formula, system, functional, remark, "coverage-induced shift of the transition-state energy from its clean-surface value, both relative to the gas phase [eV]"
reaction Ir(C2H4)2(acac)* → Ir(C2H4)2* + acac* on Ir(111) precovered with 11.2 Al per nm², "1.61 nm² cell, acac: acetylacetonate", rev-vdW-DF2, this method missed its lab check on clean surfaces' barriers; the surface itself rearranges; the search may have missed a lower arrangement of the layer; DFT didn't follow the whole path; the clean surface's value is doubtful; it binds differently on the clean surface, -1.28